Calculated properties

crystal, symmetry, method, remark, result
tetragonal TaTiF7, #107, r²SCAN+U+rVV10, -, maximum local moment m_max 0.68 μB; saturation magnetic polarisation Js 0.00 T; magnetic energy difference ΔE = E_other − EFM (lowest-energy other order) -149 meV per magnetic atom
orthorhombic GaMnB, #63, DFT-r2SCAN, -, maximum local moment m_max 2.81 μB; saturation magnetic polarisation Js 0.00 T; absolute DOS spin polarization at EF 0.00 %; magnetic energy difference ΔE = E_other − EFM (lowest-energy other order) -118 meV per magnetic atom
orthorhombic NiZnSrO3, #59, r²SCAN+U, -, maximum local moment m_max 1.67 μB; saturation magnetic polarisation Js 0.00 T; magnetic energy difference ΔE = E_other − EFM (lowest-energy other order) -38 meV per magnetic atom
trigonal YbSiBr6, #147, r²SCAN+rVV10, the magnetic order is undecided, maximum local moment m_max 0.44 μB; saturation magnetic polarisation Js 0.02 T; absolute DOS spin polarization at EF 100 %; magnetic energy difference ΔE = E_other − EFM (lowest-energy other order) 1 meV per magnetic atom